When Cu2CdGeSe2S2 (P1) is calculated with PBEsol, the transverse speed of sound in a polycrystal is 2.241 km/s and the elastic Debye temperature is 271.5 K.